hybrid DFT (HSE06) run on an O vacancy with added 2 H near the interface of amorphous SiO2 on amorphous InGaZnO4 (model 2), 0.4 Å into the amorphous SiO2 from interface 1 (remark: one site in one model; includes a wider rearrangement of the stack; the passivant doesn't stay bonded at the defect; an unsure charge correction; its depth differs with its charge; not checked against measurements) finished: total binding energy with respect to 2 isolated H atoms (positive = stable), Fermi level at the a-InGaZnO4 valence band edge = 10.65 eV, energy released on binding 2 free H atoms, for E_F at mid-gap of amorphous InGaZnO4 = 8.02 eV
hybrid DFT (HSE06) run on Si vacancy with added 2 H near the interface of Si3N4 on Si(001), 3.8 Å from interface 1 on the Si side (remark: one site in one model; the defect moves or rebonds away from this site; includes a wider rearrangement of the stack; not checked against measurements) finished: energy required to remove 2 H as free atoms, with the charge staying at 0 = 5.57 eV, energy required to remove 2 H as free atoms, with the charge staying at -2 = 5.07 eV, binding energy (positive if bound) relative to 2 free H atoms (Fermi level at mid-gap of Si) = 5.57 eV, binding energy (positive if bound) relative to 2 free H atoms (Fermi level at the CBM of Si) = 5.23 eV
hybrid DFT (HSE06) run on O vacancy with 2 added H atoms near the amorphous HfO2/amorphous In2O3 interface, d_int = 0.0 Å (in a-HfO2, from interface #1) (remark: one site in one model; a lower structure may be missing; the passivant doesn't stay bonded at the defect; a nearby site is lower; a lower state of another sort isn't counted; its depth differs with its charge; not checked against measurements) finished: total binding energy with respect to 2 isolated H atoms (positive = stable), Fermi level at the a-In2O3 valence band edge = 10.30 eV, energy released on binding 2 free H atoms, for E_F at mid-gap of amorphous In2O3 = 8.26 eV, energy required to remove 2 H as free atoms, with E_F at the CBM of amorphous In2O3 = 6.22 eV
HISS run on O vacancy with 2 added H atoms near the amorphous Al2O3/amorphous InGaZn4O7 interface, d_int = 0.2 Å (in a-Al2O3, from interface #1) (remark: one site in one model; a nearby site is lower; a lower state of another sort isn't counted; a lower structure may be missing; its depth differs with its charge; not checked against measurements) finished: energy required to remove 2 H as free atoms, with the charge staying at +2 = 5.99 eV
DFT (r2SCAN) run on V_Ga–2H near the a-Al2O3/a-InGa3Zn2O8 interface, d_int = 2.2 Å (in a-InGa3Zn2O8, from interface #1) (remark: one site in one model; includes a wider rearrangement of the stack; not checked against measurements) finished: energy required to remove 2 H as free atoms, with the charge staying at +1 = 8.88 eV, energy required to remove 2 H as free atoms, with the charge staying at 0 = 7.74 eV, energy required to remove 2 H as free atoms, with the charge staying at -1 = 8.96 eV, total binding energy with respect to 2 isolated H atoms (positive = stable), Fermi level at the a-InGa3Zn2O8 valence band edge = 9.23 eV
HISS run on O vacancy with 2 added H atoms near the amorphous HfO2/amorphous InGaZn4O7 interface, d_int = 1.8 Å (in a-HfO2, from interface #1) (remark: one site in one model; the defect moves or rebonds away from this site; a lower structure may be missing; not checked against measurements) finished: energy required to remove 2 H as free atoms, with the charge staying at +2 = 3.91 eV
HISS run on O vacancy with 2 added H atoms near the amorphous HfO2/amorphous In3GaZn2O8 interface, d_int = 2.9 Å (in a-In3GaZn2O8, from interface #1) (remark: one site in one model; includes a wider rearrangement of the stack; a lower structure may be missing; not checked against measurements) finished: energy required to remove 2 H as free atoms, with the charge staying at +2 = 5.31 eV
hybrid DFT (HSE06) run on regular Si-Si bond with added 2 H near the interface of SiO2 on Si(001), d_int = 0.2 Å (in a-SiO2, from interface #2) (remark: one site in one model; not checked against measurements) finished: energy required to remove 2 H as free atoms, with the charge staying at 0 = 4.03 eV, binding energy (positive if bound) relative to 2 free H atoms (Fermi level at the VBM of Si) = 4.03 eV, binding energy (positive if bound) relative to 2 free H atoms (Fermi level at mid-gap of Si) = 4.03 eV, binding energy (positive if bound) relative to 2 free H atoms (Fermi level at the CBM of Si) = 4.03 eV
DFT (r2SCAN) run on O vacancy with added 2 H near the interface of amorphous Al2O3 on β-Ga2O3(-201), 1.1 Å into the β-Ga2O3 from interface 1 (remark: one site in one model; not checked against measurements) finished: energy required to remove 2 H as free atoms, with the charge staying at +2 = 6.11 eV, binding energy (positive if bound) relative to 2 free H atoms (Fermi level at the CBM of β-Ga2O3) = 2.94 eV
hybrid DFT (HSE06) run on an O vacancy with added 2 H near the interface of amorphous HfO2 on amorphous InGa3Zn2O8, 0.2 Å into the amorphous HfO2 from interface 1 (remark: one site in one model; includes a wider rearrangement of the stack; a lower structure may be missing; the passivant doesn't stay bonded at the defect; not checked against measurements) finished: total binding energy with respect to 2 isolated H atoms (positive = stable), Fermi level at the a-InGa3Zn2O8 valence band edge = 10.97 eV, energy released on binding 2 free H atoms, for E_F at mid-gap of amorphous InGa3Zn2O8 = 8.11 eV, energy required to remove 2 H as free atoms, with E_F at the CBM of amorphous InGa3Zn2O8 = 5.25 eV
HISS run on O vacancy with 2 added H atoms near the amorphous Al2O3/amorphous InGaZnO4 interface, d_int = 1.6 Å (in a-InGaZnO4, from interface #2) (remark: one site in one model; includes a wider rearrangement of the stack; the passivant doesn't stay bonded at the defect; not checked against measurements) finished: energy required to remove 2 H as free atoms, with the charge staying at +1 = 3.68 eV
DFT (r2SCAN) run on an O vacancy with added 2 H near the interface of amorphous Al2O3 on amorphous SiO2, 0.6 Å into the amorphous Al2O3 from interface 1 (remark: one site in one model; a lower structure may be missing; the passivant doesn't stay bonded at the defect; includes a wider rearrangement of the stack; an unsure charge correction; its depth differs with its charge; not checked against measurements) finished: total binding energy with respect to 2 isolated H atoms (positive = stable), Fermi level at the a-Al2O3 valence band edge = 7.75 eV
DFT (r2SCAN) run on O vacancy decorated with 2 H atoms close to the a-Al2O3/bixbyite-In2O3(001) interface, d_int = 1.9 Å (in a-Al2O3, from interface #1) (remark: one site in one model; includes a wider rearrangement of the stack; a lower structure may be missing; the passivant doesn't stay bonded at the defect; not checked against measurements) finished: binding energy (positive if bound) relative to 2 free H atoms (Fermi level at the VBM of bixbyite In2O3) = 8.25 eV, binding energy (positive if bound) relative to 2 free H atoms (Fermi level at mid-gap of bixbyite In2O3) = 6.58 eV, binding energy (positive if bound) relative to 2 free H atoms (Fermi level at the CBM of bixbyite In2O3) = 4.92 eV
DFT (r2SCAN) run on O vacancy with 2 added H atoms near the amorphous Al2O3/amorphous In3GaZn2O8 interface, d_int = 6.7 Å (in a-In3GaZn2O8, from interface #2) (remark: one site in one model; the defect moves or rebonds away from this site; a lower structure may be missing; the passivant doesn't stay bonded at the defect; not checked against measurements) finished: energy required to remove 2 H as free atoms, with the charge staying at +2 = 4.94 eV
DFT (r2SCAN) run on an O vacancy with added 2 H near the interface of monoclinic HfO2(001) on amorphous SiO2, 0.5 Å into the monoclinic HfO2 from interface 2 (remark: one site in one model; includes a wider rearrangement of the stack; the passivant doesn't stay bonded at the defect; a nearby site is lower; a lower state of another sort isn't counted; not checked against measurements) finished: binding energy (positive if bound) relative to 2 free H atoms (Fermi level at the VBM of monoclinic HfO2) = 8.76 eV
HSE06+D3(BJ) run on O vacancy with added 2 H near the interface of amorphous HfO2 on monolayer WSe2, d_int = 2.0 Å (in a-HfO2, from interface #1) (remark: one site in one model; the defect moves or rebonds away from this site; includes a wider rearrangement of the stack; a lower structure may be missing; not checked against measurements) finished: energy required to remove 2 H as free atoms, with the charge staying at +2 = 5.09 eV, binding energy (positive if bound) relative to 2 free H atoms (Fermi level at mid-gap of monolayer WSe2) = 5.09 eV, binding energy (positive if bound) relative to 2 free H atoms (Fermi level at the CBM of monolayer WSe2) = 6.35 eV